DFT results

Compound & Symmetry & Theory & Energy of formation [eV per atom] & experiment \\
\hline
Ca$_2$CoNbO$_6$ & R-3 & r2SCAN+U & -2.8 & - \\
Mo$_2$CH & P4/mmm & GGA-PBEsol & -0.1 & - \\
AlPN$_2$ & Cc & HSE06 & -0.8 & - \\
RbLiHfF$_6$ & Pnma & r²SCAN & -3.7 & - \\
Tl$_2$PdAs$_2$Se$_6$ & P-3 & r2SCAN+rVV10 & -0.3 & - \\
TlI & P6$_3$/mmc & r2SCAN+rVV10 & -0.6 & TlI (Cmcm): formation enthalpy = -123.8 kJ/mol (298 K) \\
MgCo$_4$Ge$_3$ & R3 & r²SCAN & 0.0 & - \\
IrGa2 & Cmcm & r²SCAN & -0.5 & - \\
YGaC & Cmcm & r2SCAN+rVV10 & -0.5 & - \\
half-Heusler NaZnSb & - & HSE06 & -0.3 & - \\
BiZnTe & R-3m & r2SCAN+D4 & -0.3 & - \\
BaIrF & R-3m & r2SCAN+rVV10 & -2.1 & - \\